When a surface Ni atom (bonded to 6 Al and 4 Ni, and to N of the adsorbate; level with the adsorbate-free surface's top heavy atom) beside intact adsorbed NH2 on bare NiAl(110) (coverage 1.08 per nm²) is calculated with r2SCAN on r2SCAN+rVV10 geometries, the Bader charge of Ni (ground state) is -1.15 e and the Bader charge of Ni (with the core hole, counting its charge) is -0.44 e.